1. trigonal ordered Ge$_{0.5}$Si$_{0.5}$O$_{2}$ [No. 152], substitutional vanadium on the germanium site: the study of a defect (r²SCAN, against HSE06's band edges) defect formation energy (DFE) with E$_{F}$ at the center of the band gap, under defect-favoring growth conditions 0.50 eV
2. trigonal Co$_{2}$Al$_{2}$Si [No. 164]: r2SCAN mass per unit volume 5.26 g/cm³, E$_{hull}$ (compound itself excluded from the hull) 31 meV/atom, E$_{coh}$ per atom 4.71 eV/atom, N(E$_{F}$) 0.59 per eV per atom
3. monoclinic In$_{8}$Te$_{12}$Se$_{3}$ [No. 15]: HSE06 computed electronic band gap 1.6 eV
4. monoclinic RuIr$_{8}$As$_{23}$ [No. 6], (001) slab: r2SCAN (remark: may be polar) surface energy γ 1.2 J m-2